Computed values

| Formula | Space group | Theory | Result |
|---|---|---|---|
| LaCuSnS$_{3}$ | P2$_{1}$/m, No. 11 | HSE | calculated smallest valence-to-conduction band gap at the same k-point 2.233 eV |
| scheelite-type zirconium orthosilicate | - | LAK | calculated smallest valence-to-conduction band gap at the same k-point 4.914 eV |
| BeCu$_{2}$SnSe$_{3}$S | P1, No. 1 | GGA-PBEsol | bulk modulus K 73 GPa |
| V$_{3}$N$_{2}$ | R-3c, No. 167 | r²SCAN | 300 K lattice-scattering resistivity in the basal plane 56.29 uOhm cm; e-ph resistivity at 300 K (I ∥ c) 53.88 uOhm cm; electron-phonon coupling constant λ 0.723; electron mean free path λ (300 K) 2.270 nm |